compound & symmetry & theory & lowest optical phonon at the zone centre (negative if imaginary) [cm⁻¹] \\
\hline
RbKPdC$_{2}$ & No. 156 & r²SCAN & 44.03 \\